{"formula": "BaSr4Zn", "sg": "No. 123", "case": "substitutional Ga impurity at the Zn site (Ga_Zn), on 1 of 4 sublattice sites", "xc": "r²SCAN+SOC", "density of states N(E) averaged over approximately EF ± 0.4 eV [states/eV per atom]": 1.128}